DFT results

formula  symmetry  system  theory  remark  result
ordered Mg0.25Zn0.75O  P3m1  -1.5% biaxial strain in the (10-10) plane  SevenNet-0+D3(BJ) (machine-learned potential)  -  strain-induced change in total energy 2.847 meV/atom; avg. in-plane stress (+ = tension) -2.500 GPa
GaAlNP  Pmm2  -0.5% biaxial strain in the (010) plane  rVV10  doubtful  D(E) averaged from about 0.2 eV below to about 0.2 eV above E_F 0.035 states/eV per atom
Mo2ReS6  Cm  -  PBE  -  D(E) averaged from about 0.2 eV below to about 0.2 eV above E_F 0.490 states/eV per atom
K2TaNbO6  Pm  -  revTPSS  doubtful: it includes the strain energy of another functional's geometry  formation enthalpy -2.6 eV per atom